First-principles data

Task: estimate the r2SCAN result for a germanium-on-indium substitution (Ge_In) in indium aluminum antimonide InAl₅Sb₆ (space group P3m1, trigonal) (1 out of 4).
Answer: unit cell dimension a 4.402 Å, unit cell dimension c 21.63 Å, mean distance between the dopant and its 4 nearest neighbours 2.729 Å and relative change in volume per atom -0.370 %

Task: estimate the r2SCAN+rVV10 result for an ultrathin sheet of SnGeSe₃ (space group P3̄1m, trigonal) (2 ML).
Answer: density of states within about 0.2 eV of the Fermi energy 0.424 states/eV per atom

Task: estimate the r2SCAN result for MgYCu2 (space group Fm-3m).
Answer: unit cell dimension a 6.617 Å, D_calc 5.508 g/cm3, mean NN distance 2.865 Å and shortest interatomic distance 2.865 Å

Task: estimate the HSE06 result for Zr₄VCN₄ (space group I4mm, tetragonal).
Answer: density of states within about 0.2 eV of the Fermi energy 0.215 states/eV per atom, spin polarization near EF 9.41 % and largest on-site spin moment 2.052 Bohr magnetons

Task: estimate the HSE06 result for the (112̄0) face of calcium zirconium phosphide CaZrP₂ (space group R3m, rhombohedral) (slab thickness = 5.7 Å).
Answer: EA 3.66 eV

Task: estimate the r2SCAN result for a copper-on-gold substitution (Cu_Au) in AuGeAs₂ (space group I4̄2d, tetragonal) (1 out of 8).
Answer: density of states within about 0.4 eV of the Fermi energy 0.404 states/eV per atom

Task: estimate the PBEsol result for IrRhCo2 (space group I-4m2).
Answer: lowest ω_opt(Γ) (< 0 if imaginary) 166.4 cm-1

Q: What does r2SCAN+D3(BJ)-ATM give for the (110) face of Ba₃Au₃Ag₂ intermetallic (space group Cmcm, orthorhombic) (slab thickness = 8.8 Å)?
A: The WF is 2.43 eV.

Q: What does SCAN give for an indium-on-zinc substitution (In_Zn) in zinc tungsten oxide Zn₂WO₄ (space group C2/c, monoclinic) (1 out of 8)?
A: The calculated largest Eg near the Fermi energy is 1.285 eV and the calculated HOMO-LUMO energy gap ΔEHL is 0.000 eV.

Task: estimate the HSE06 result for a carbon-on-nitrogen substitution (C_N) in tungsten nickel nitride W₃Ni₂N (space group P4₁32, cubic) (1 out of 4).
Answer: density of states within about 0.4 eV of the Fermi energy 0.467 states/eV per atom

Q: What does HSE06 give for Ti4SnC2Se (space group P-6m2) (remark: doubtful: it includes the strain energy of another functional's geometry)?
A: The E_f is -1.03 eV per atom.

Task: estimate the LDA+SOC result for CsRbNbCl4Br2 (space group I-4m2).
Answer: calculated electronic band gap 0.00 eV

Task: estimate the HSE06 result for the (112̄0) face of indium bismuth selenide InBiSe₂ (space group R3m, rhombohedral) (slab thickness = 6.3 Å).
Answer: VBM depth below vacuum 4.80 eV

Task: estimate the r2SCAN result for CuInGe2O6 (space group R3).
Answer: unit cell dimension a 5.159 Å and unit cell dimension c 13.19 Å

Q: What does r2SCAN+D3(BJ) give for an ultrathin sheet of hafnium platinum sulfide HfPt₃S₈ (space group C2/m, monoclinic) (2 ML)?
A: The EA is 5.26 eV.

Task: estimate the HSE06 result for the (010) surface of InBiO4 (space group Cmmm) (10.6 Å film).
Answer: EA 7.19 eV

Q: What does PBEsol give for the calcium manganese iridium phosphide Ca₂MnIr₄P₃ (space group P4̄m2, tetragonal) (remark: not the ground state)?
A: The bulk modulus K is 182 GPa.

Task: estimate the r2SCAN result for BaInP (space group Pnma).
Answer: mean atomic volume 30.4 Å3/atom

Q: What does HSE06 give for a neutral Se vacancy (site 4 of 5) in Cd8Se5Te3 (space group P3m1) (48-atom cell)?
A: The calculated largest Eg near the Fermi energy is 1.035 eV and the calculated HOMO-LUMO energy gap ΔEHL is 1.035 eV.

Task: estimate the TPSSh result for orthorhombic ZnGeN2 (space group Pna21).
Answer: calculated largest Eg near the Fermi energy 2.696 eV and calculated HOMO-LUMO energy gap ΔEHL 2.696 eV
As measured, ZnGeN2 (Pna21) has a band gap of 3.4 eV (direct).

Task: estimate the r2SCAN+rVV10 result for the (100) face of strontium iridium cobalt boride SrIrCoB₂ (space group I4̄m2, tetragonal) (slab thickness = 5.6 Å).
Answer: density of states within about 0.2 eV of the Fermi energy 0.534 states/eV per atom

Q: What does r2SCAN give for the (100) face of ordered Sn₀.₄Ge₀.₆Se₀.₂Te₀.₈ (space group Imm2, orthorhombic) (slab thickness = 6.3 Å)?
A: The VBM depth below vacuum is 4.60 eV.

Task: estimate the PBEsol result for the (100) surface of Mg3Ru (space group I4/mmm) (4.1 Å film).
Answer: surface energy γ 0.91 J m⁻²

Task: estimate the r2SCAN+SOC result for a palladium-on-rhodium substitution (Pd_Rh) in scandium rhodium cobalt carbide ScRh₂CoC (space group P4/mmm, tetragonal) (1 out of 12).
Answer: density of states within about 0.4 eV of the Fermi energy 0.397 states/eV per atom